Sr4Pd5Zn3 (P-6m2, no. 187), species: F2 by r2SCAN → exothermicity of the F2 uptake reaction 12.37 eV per molecule, first-step gravimetric F2 capacity 3.5 %